DFT results

* clean (-111) face of HfO2 in the monoclinic phase, surface O atom (bonded to 2 Hf, and to Si of the adsorbate; 0.1 Å above the adsorbate-free surface's top heavy atom; one of 2 alike) beside the adsorbed product of the step SiCl3* → SiCl2* + Cl* (earlier: Si2Cl6 dissociates at its bond to SiCl3; SiCl3 = trichlorosilyl), adsorbate coverage of 0.76 per nm²: r2SCAN+rVV10 (remark: the product may have lower forms) smallest bond length d(O–Hf) 2.15 Å, O-Hf bond length (max) 2.28 Å, substrate–adsorbate bond distance d(O–Si) 1.62 Å